Simulation summary

| Crystal | Case | Method | Remark | Nuclear quadrupole coupling constant C_Q of ¹⁷O [MHz] |
|---|---|---|---|---|
| amorphous InGaZnO4 of low density (5.53 g/cm³) | O atom (bonded to 1 In and 3 Zn; 3.85 Å from the defect) at an O vacancy holding one H (charge -1; as H on metal; the missing O was bonded to 1 Ga and 2 Zn; nearest metals Zn at 1.8 Å, Zn at 2.5 Å, Ga at 2.7 Å, Zn at 3.4 Å and Ga at 3.8 Å) | HSE06 on r²SCAN geometries | such values missed their lab check; a learned potential made the glass; metals trap two of the electrons, and in HSE06 such forms are almost never as stable as charge +1 | 2.33 |
| amorphous In-Zn oxide (In:Zn = 1:1) | O atom (bonded to 3 In and 1 Zn; 3.65 Å from the defect) at an O vacancy (charge +2; the missing O was bonded to 4 In; nearest metals In at 2.1 Å, In at 2.3 Å, In at 2.6 Å, In at 2.7 Å and Zn at 3.0 Å) | HSE06 on r²SCAN geometries | such values missed their lab check; a learned potential made the glass; includes a lasting rearrangement of the glass; the sign means little, as η is near 1 | -2.42 |